{"compound": "orthorhombic ZnSnN2", "space_group": "Pna21", "system": "interstitial H", "method": "DFT-r2SCAN", "H-induced change in net cell magnetic moment (one atom added) [Bohr magnetons]": 0.00}
{"compound": "Mg22Ti6O27", "space_group": "Cmmm", "method": "DFT-r2SCAN", "modulus of elasticity in shear [GPa]": 128, "tensile modulus [GPa]": 310}
{"compound": "KBaZrSbO6", "space_group": "P4/nmm", "method": "DFT-r2SCAN", "modulus of elasticity in shear [GPa]": 105, "tensile modulus [GPa]": 261}
{"compound": "Rh2Pd6ZnIn7", "space_group": "Fd-3m", "system": "(331) face", "method": "r²SCAN+rVV10", "surface energy per unit area [J m⁻²]": 1.40}
{"compound": "CdNiTi2O7", "space_group": "Cmcm", "method": "DFT-r2SCAN", "K_0 [GPa]": 220}
{"compound": "Zn4Ti3Ge3O16", "space_group": "P1", "system": "(101) face", "method": "DFT-r2SCAN", "surface energy per unit area [J m⁻²]": 1.06}
{"compound": "Sr4SnO6", "space_group": "R-3c", "method": "r²SCAN+rVV10", "net spin moment [μ_B/atom]": 0.00}
{"compound": "Cs2CoAl4Si2", "space_group": "I4/mmm", "method": "r²SCAN+rVV10", "calculated band-gap energy [eV]": 0.00}